Computed values

Within r2SCAN-D4/SMD//B3LYP-D4 with no outer waters, the aqueous conversion of [In(NH3)(OH)(H2O)4]²⁺ (octahedral, singlet) to [In(NH3)(OH)(H2O)5]²⁺ (pentagonal bipyramidal, singlet) (balanced by liquid water) (remark: not checked against measurements) is found to have a ΔG°(25 °C) of 10.0 kJ mol⁻¹. the aqueous conversion of [Cu(H2P2O7)(H2O)5] (octahedral, doublet, ligand bound by 1 phosphoryl O, protonated at phosphoryl O ×2) to [Cu(H2P2O7)(H2O)3] (square pyramidal, doublet, ligand bound by 2 phosphoryl O, protonated at phosphoryl O ×2) (balanced by liquid water; ligand, in any protonation state: pyrophosphate) was studied in r2SCAN-D4/SMD//B3LYP-D4 with no outer waters (remark: not checked against measurements), where its ΔG°(25 °C) equals -9.5 kJ mol⁻¹. the aqueous conversion of [HfF3(H2O)5]⁺ (dodecahedral, singlet) to [HfF3(H2O)4]⁺ (capped trigonal prismatic, singlet) (equation balanced using liquid H2O) was studied in PBE0-D3(BJ)/SMD//B3LYP-D4 with no outer waters (remark: not checked against measurements; a structure keeps a stray imaginary mode), where its ΔG°(25 °C) equals -4.8 kJ mol⁻¹. Within r2SCAN-D4/SMD//B3LYP-D4 with no outer waters, the aqueous conversion of [TiO(C4H2O4)(H2O)3] (distorted octahedral, singlet, ligand bound by 2 carboxyl O) to [TiO(C4H3O4)(OH)(H2O)3] (octahedral, singlet, ligand bound by 1 carboxyl O, protonated at carboxyl O) (balanced by liquid water; ligand, in any protonation state: maleate) (remark: not checked against measurements) is found to have a ΔG°(25 °C) of 3.1 kJ mol⁻¹.